Calculated properties

Calculations on Hf3Cr3AsP2 (P-62m) with WC (remark: doubtful: it includes the strain energy of another functional's geometry) yield a mixing energy relative to HfCrP and HfCrAs in the P-62m structure of 29.75 meV/atom.